r²SCAN+rVV10 gives anatase TiO2 with 3 P for Ti and 1 Li for Ti in 16 formula units (lowest arrangement found, stress-free, space group P1) (remark: not checked against measurements) an effective coordination number of P of 4, a largest displacement of P from its ideal site of 1.04 Å, a mean bond length of Li of 2.054 Å, a shortest bond of Li of 1.995 Å, an effective coordination number of Li of 4.5 and a largest displacement of Li from its ideal site of 0.40 Å.